Computed values

formula; symmetry; functional; Hill-averaged shear modulus GH [GPa]; Hill Young's modulus EH [GPa]; C11 [GPa]; C12 [GPa]; C13 [GPa]; C33 [GPa]
Ba3Si2; P43212; PET-OMAD-S (machine-learned potential); 16.49; 42.12; 51.72; 16.49; 22.19; 60.22